Calculated properties

Crystal & Space group & Theory & Remark & ΔE$_f$ [eV/atom] \\
\hline
Sr2IrRhN2 & Pmmm & PBEsol & - & -0.61 \\
SrAl$_2$P$_2$ & R$\bar{3}$m, #166 & r²SCAN+SOC & - & -0.86 \\
ScZr$_3$O & Pm$\bar{3}$m, #221 & MACE-MPA-0 (machine-learned potential) & - & -1.12 \\
BaLa$_2$Au & P4mm, #99 & optPBE-vdW & - & -0.38 \\
In$_3$Ga$_5$As$_8$ & P3m1, #156 & r²SCAN & - & -0.39 \\
TiZrBi & I4/mmm, #139 & WC & - & -0.20 \\
Sc$_2$CoAg & P4/mmm, #123 & PBEsol & - & -0.35 \\
Ir$_3$Ge & I4/mcm, #140 & vdW-DF-cx & doubtful: it includes the strain energy of another functional's geometry & -0.07 \\
LiB & P6$_3$/mmc, #194 & HSE06 & - & -0.15 \\
Mg$_3$Y$_2$Sc & P4/mmm, #123 & MACE-MPA-0 (machine-learned potential) & - & -0.08 \\
CdGa$_2$SnAs$_4$ & I$\bar{4}$2m, #121 & LDA & - & -0.19 \\
LaYAgAl & P4mm & TPSS & doubtful: it includes the strain energy of another functional's geometry & -0.34 \\
Ba$_2$Cu$_3$AgO$_4$ & C2/m, #12 & MACE-MPA-0 (machine-learned potential) & - & -1.38 \\
PbSn2Se2Te & P3m1 & r²SCAN & - & -0.44 \\
Ag$_2$GeO$_3$ & P2$_1$2$_1$2$_1$, #19 & optPBE-vdW & - & -1.00 \\
TiMo$_2$RuN$_2$ & Imm2, #44 & PBEsol & - & -0.58 \\
rhombohedral yttrium lutetium aluminum oxide YLuAl₂O₆ & R3̄ & SevenNet-l3i5 (machine-learned potential) & - & -3.18 \\
CoPtCu & P4/nmm, #129 & optB88-vdW & - & -0.07 \\
BaHfN2 & P4/nmm & optB88-vdW & - & -1.69 \\
LiRu$_2$Si & Fm$\bar{3}$m, #225 & MACE-MPA-0 (machine-learned potential) & - & -0.35 \\
Au3BiSe4 & I-42m & HSE06 & - & 0.03 \\
Li$_2$Ni$_3$Si & R$\bar{3}$m, #166 & LDA & - & -0.36 \\
HfMoZn$_4$ & F$\bar{4}$3m, #216 & r²SCAN & - & -0.20 \\
NiCu$_2$In & P4/mmm, #123 & r²SCAN & - & -0.02 \\